Si(001)-(2×1) with SB steps having rebonded edges and H passivation away from the reaction site, reaction SiCl4(g) → SiCl3* + Cl* (dissociative adsorption) at the two atoms of the upper terrace's last dimer (bare Si and bare Si), cell cross-section 4.73 nm² parallel to the surface by HSE06-D3(BJ)//r2SCAN+rVV10 with a ωB97M-V cluster correction (remark: not checked against measurements) => adsorption energy prior to reaction, negative for binding -0.52 eV, reaction energy from separated reactants to product -2.63 eV
amorphous InGaZnO4 of low density (4.75 g/cm³), Ga atom (bonded to 4 O; to 5 O without the defect; 2.20 Å from the defect) at an O vacancy holding one H (charge +1; as H on metal; the missing O was bonded to 1 In, 2 Ga and 1 Zn; nearest metals Ga at 1.9 Å, Ga at 2.2 Å, In at 2.3 Å, Zn at 2.5 Å and Ga at 3.0 Å) by r²SCAN (remark: not checked against measurements; a learned potential made the glass; without the cell's charged background, about 0.2 eV higher per unit of positive charge; with the core hole its sign may differ) => initial-state Ga 1s binding energy relative to the average for gallium in the defect-free film -0.15 eV, Ga 1s binding energy shift in the initial-state approximation, relative to the same atom without the defect 0.17 eV
a-SiO2 with 4.1 surface OH sites per nm², band of the torsion of OH bonded to Si (the lower in wavenumber of 2 such; 2 modes per cell) at the reacting site after the step O-SiHCl2* + H2O → O-SiHCl(OH)* + HCl (earlier: SiHCl3 binds at O-H and loses Cl as HCl), cell covering 1.5 square nanometres by r2SCAN+rVV10 (remark: such values missed their lab check in r2SCAN+rVV10; one small patch, and a learned potential made the glass; the product may have lower forms; less sure, as it couples to atoms that were held) => mean harmonic wavenumber weighted by IR intensity 584 cm⁻¹, harmonic frequency with H replaced by D 423 cm⁻¹
hydroxylated m-HfO2(-111) slab with 2.3 singly coordinated and 2.3 bridge-bonded OH groups per nm² of surface, C atom (bonded to 2 H, C and P) of intact adsorbed BuPO3H2, surface concentration Γ = 0.76 nm⁻² by PBEsol ΔSCF on r2SCAN+rVV10 geometries (remark: its lab check passed, but had no case like this; at best metastable, as a reacted form is lower) => C 1s XPS binding energy referred to the vacuum level of the surface before adsorption and calibrated to a single measured peak 290.22 eV
SiN adsorbed on Ru(0001) by r2SCAN+rVV10//rev-vdW-DF2 (remark: the same calculation in rev-vdW-DF2 missed its lab check) => energy of formation from NH3(g), SiH4(g) and H2(g) -0.96 eV
otherwise H-saturated Ge(110) surface, band of the wag of SiH2 bonded to Ge and Si (one mode per cell) at the reacting site after the step Si2H6(g) → Si2H5* + H* (at two bonded surface atoms (bare Ge and bare Ge)), cell covering 1.4 square nanometres by r2SCAN+rVV10 (remark: not checked against measurements; this method's intensities are noisy on Si and Ge, and weak ones by twofold or more; the product may have lower forms) => per-cell infrared absorption intensity for light polarized normal to the surface 65 km/mol